Calculated properties

Mg2PdAl (space group P63/mmc) | HSE06 | bulk modulus: 79 GPa
CaLaCuSSe$_{2}$ (space group Cmcm, orthorhombic) | PET-MAD-S 1.6 (machine-learned potential) | bulk modulus: 52 GPa
MgZr$_{3}$Ir$_{2}$NiIn$_{2}$ (space group Amm2, orthorhombic) | r²SCAN | bulk modulus: 142 GPa
K$_{3}$NaAg$_{2}$SbBi (space group Imm2, orthorhombic) | PET-OMat-S (machine-learned potential) | bulk modulus: 17 GPa